DFT results

r2SCAN meta-GGA predicts that CrWCl₆ (R3) has a μ0H_K from r2SCAN of 18.6 T, a r²SCAN magnetic hardness parameter of 5.16, a r2SCAN upper bound on the energy product of 24 kJ/m³ and a magnetic polarization (J = μ_0M) from r2SCAN of 0.35 T.